Within r2SCAN+SOC, the (101̄0) surface of trigonal Sc₃Ru₂Ir (P3̄m1) (film thickness 3.9 Å) is found to have a theoretical energy gap of 0.00 eV. Within hybrid DFT (HSE06), the V_Rh (q = 0) defect in tetragonal Mg₆RhAg (I4/mmm) (72 atoms per supercell) is found to have an electronic DOS in a window of about ±0.4 eV centered on the Fermi energy of 0.296 states/eV per atom. Within DFT (PBEsol), tetragonal Ti₄IrAu (P4/mmm) is found to have an electronic DOS in a window of about ±0.4 eV centered on the Fermi energy of 0.608 states/eV per atom. Within MACE-MPA-0 (machine-learned potential), the (110) surface of cubic WAu (Pm3̄m) (film thickness 13.6 Å) is found to have a γ_surf of -0.08 J/m^2.